Simulation summary

## C12H11N5O6S (P-1)
r²SCAN+rVV10 results
energy above hull: 326 meV/atom
cohesive energy: 4.89 eV/atom
density: 1.75 g/cm³

## SrPdSi3 (I4mm)
r2SCAN meta-GGA results
reflectance (450 nm): 48 %
reflectance (550 nm): 45 %
reflectance (633 nm): 46 %
reflectance (650 nm): 47 %

## Nb11W5 (Pm-3m)
r2SCAN meta-GGA results
nearest neighbours (Nb–W): 2.80 Å
nearest neighbours (Nb–Nb): 2.82 Å

## Ag2TcBr4F2 (P-1)
r²SCAN+rVV10 results
formation energy: -1.00 eV/atom

## TiTaO4 (P21/c)
HSE06 hybrid DFT results
sizes of the largest moments within atomic spheres (Ti): 0.69 μB

## LaPtZnGe2 (P4/nmm)
r2SCAN meta-GGA results
resistivity times mean free path along worst axis: 50.4 ×10⁻¹⁶ Ω m²

## HgInTeI (P3m1)
r²SCAN+rVV10 results
volume: 36.5 Å³/atom

## Zn3Mn2Si4O14 (C2/c)
r²SCAN+U results
volume: 11.3 Å³/atom

## Li2MgIn (Fm-3m)
r2SCAN meta-GGA results
states at the Fermi level per eV per atom of its element (In 5s): 0.045
states at the Fermi level per eV per atom of its element (In 5p): 0.80

## Hf2ZrZn (P2/m)
r2SCAN meta-GGA results
unscreened plasma energy of free electrons: 2.46 eV
least unscreened plasma energy over polarisations: 1.78 eV
lowest plasmon: 16.17 eV
sunlight absorbed by an opaque piece: 41 %
daylight through a 10 nm film: 19 %
width of hyperbolic range: 0.00 eV

## YGaI (P-3m1)
r²SCAN+rVV10 results
electrons per atom (filled shells, Y 4d): 2.0
electrons per atom (filled shells, Ga 4s): 1.0
band centre from the Fermi level (filled shells, Ga 4s): -7.07 eV
electrons per atom (filled shells, Ga 4p): 2.4
band centre from the Fermi level (filled shells, Ga 4p): -2.90 eV
electrons per atom (filled shells, I 5p): 5.2

## CaAg9Sn2 (R-3m)
r2SCAN meta-GGA results
states at the Fermi level per eV per atom of its element (Ca 3d): 0.36
states at the Fermi level per eV per atom of its element (Ag 4d): 0.043
states at the Fermi level per eV per atom of its element (Sn 5s): 0.062
states at the Fermi level per eV per atom of its element (Sn 5p): 0.64

## Sr2PdAu3Sb4 (P-4m2)
r²SCAN+rVV10 results
states at the Fermi level: 0.31 per eV per atom

## Ca2Ge2Bi (P4/mbm)
r²SCAN+rVV10 results
bulk modulus: 53 GPa

## TaNb4Si3 (I4/mcm)
r2SCAN meta-GGA results
mean interband ε2 from 800 to 2500 nm: 43

## Ba2PbUS6 (C2/m)
r²SCAN+rVV10 results
electrons per atom (filled shells, U 5f): 2.8
band centre from the valence band top (filled shells, U 5f): -1.52 eV
electrons per atom (filled shells, S 3p): 4.7
band centre from the valence band top (filled shells, S 3p): -2.04 eV